Computed values

Task: estimate the DFT-r2SCAN result for transgranular (lattice) diffusion of O in fcc Cu (remark: this method missed its lab check).
Answer: activation enthalpy of diffusion, including any defect formation enthalpy 0.59 eV

Q: What does DFT-r2SCAN give for transgranular (lattice) diffusion of Ge in fcc Al (remark: this method missed its lab check)?
A: The activation enthalpy of diffusion, including any defect formation enthalpy is 1.37 eV.